{"compound": "VFeSb", "space_group": "F-43m", "system": "on the lattice of NbFeSb", "method": "TPSS", "highest spin magnetic moment among all atomic sites [μB]": 0.003}
{"compound": "MoSi2-type OsAl2", "system": "under biaxial strain of +1% in the (110) plane", "method": "DFT (LDA)", "V/N [Å³/atom]": 14}
{"compound": "LiLa", "space_group": "P4/mmm", "method": "DFT (PBEsol)", "polycrystalline transverse sound velocity [km/s]": 1.637, "θD from the mean sound velocity [K]": 179.8}
{"compound": "trigonal NbVCN", "space_group": "P3m1", "method": "DFT (r2SCAN)", "formation energy per atom [eV per atom]": -0.7}